DFT results

InGa3P2Sb2 (Pm, monoclinic), -3% [100] uniaxial strain
functional: hybrid DFT (HSE06)
strain energy Es: 9.285 meV per atom
uniaxial stress (tension positive): -3.889 GPa

alpha-GeTe (R3m), +0.75% shear strain between [0001] and [1-100]
functional: optB88-vdW
strain energy Es: 0.122 meV per atom
τ: 0.145 GPa

Si3CGe2 (I-4m2, tetragonal), uniaxially strained by -3.6% along [110], zero transverse strain
functional: PET-OMAD-S (machine-learned potential)
strain energy Es: 11.18 meV per atom
uniaxial stress (tension positive): -5.923 GPa

MgCd2S3 (P-3m1, trigonal), -1.5% biaxial strain in (0001), no Poisson relaxation
functional: PET-OMAD-S (machine-learned potential)
strain energy Es: 5.023 meV per atom
avg. in-plane stress (+ = tension): -2.928 GPa

CuBS2 (I-42d), +2% biaxial strain in the (110) plane
functional: DFT (LDA)
strain energy Es: 9.029 meV per atom
avg. in-plane stress (+ = tension): 5.368 GPa

InAlP2 (I-42d), +3% biaxial strain in the (001) plane
functional: GFN1-xTB (tight binding)
strain energy Es: 11.61 meV per atom
avg. in-plane stress (+ = tension): 2.537 GPa

Be2Cd2ZnHgS6 (Cm, monoclinic), +2.25% shear, axes [100] and [010]
functional: DFT (r2SCAN)
strain energy Es: 0.556 meV per atom
τ: 0.385 GPa

HgMoO4 (C2/c, monoclinic), +1.6% [100] uniaxial strain
functional: DFT (r2SCAN)
strain energy Es: 1.618 meV per atom
uniaxial stress (tension positive): 2.412 GPa

L12 TaRh3 (Pm-3m), -3.6% uniaxial strain along [110], other dimensions held
functional: PET-OMAD-S (machine-learned potential)
strain energy Es: 31.57 meV per atom
uniaxial stress (tension positive): -21.23 GPa

RbK2H2F (I4/mmm, tetragonal), +0.75% biaxial strain parallel to (001)
functional: DFT (r2SCAN)
strain energy Es: 0.366 meV per atom
avg. in-plane stress (+ = tension): 0.344 GPa

SnSi3 (P3m1, trigonal), -3% [0001] uniaxial strain
functional: GFN1-xTB (tight binding)
strain energy Es: 9.082 meV per atom
uniaxial stress (tension positive): -4.054 GPa

defect chalcopyrite MnGa2Se4, -3.6% biaxial strain in (001), no Poisson relaxation
functional: PET-OMat-S (machine-learned potential)
strain energy Es: 16.10 meV per atom
avg. in-plane stress (+ = tension): -3.013 GPa